Calculated properties

r2SCAN+rVV10 with HSE06 band edges gives a cadmium antisite on the magnesium site in rhombohedral ordered Mg$_{0.2}$Cd$_{0.8}$Te (R3m) (defect formation energy minimized over growth conditions) a defect formation energy at mid-gap of 0.00 eV.

r2SCAN with HSE06 band edges predicts that interstitial H in double perovskite Ba2MgWO6 (Fm-3m) (remark: further charges may be stable) has a number of singly occupied orbitals in the +1 charge state of 0.00 and a number of singly occupied orbitals in the 0 charge state of 1.

r2SCAN with HSE06 band edges gives In vacancy in stannite CuZn2InS4 (I-42m) (in the growth that favours it most) a defect formation energy at mid-gap of 1.91 eV.

r2SCAN predicts that hexagonal HfSe (10$\bar{1}$0) (P$\bar{6}$m2) (top layer Se, then Hf) has an E$_{vac}$ − E$_{F}$ of 4.40 eV.

r2SCAN gives orthorhombic NbSr$_{2}$Li$_{3}$N$_{4}$ (011) (Pnnm) (top layer Li, then Li and N) an out-of-plane displacement of outer lithium atoms (positive away from the slab centre) of -0.19 angstrom.

r2SCAN predicts that monoclinic Au$_{2}$PtIrBa$_{8}$ (001) (P2/m) (top layer 2 Ba, then 2 Ba and IrPt and, on the other side, top layer 2 Au, then 2 Ba) has an average surface energy of 0.49 J m-2 and an isotropic part of the mean tensile surface stress of 0.0 N/m.

r2SCAN with HSE06 band edges predicts that interstitial Cu in PtS (P42/mmc) has a (+1/0) CTL above the VBM of 1.63 eV and a (+1/0) CTL below the CBM of 0.02 eV.

HSE06 gives interstitial H in CuAu-I ordered InGaAs2 (P-4m2) (an ordered alloy) a total magnetic moment in charge state +1 of 0 μ_B.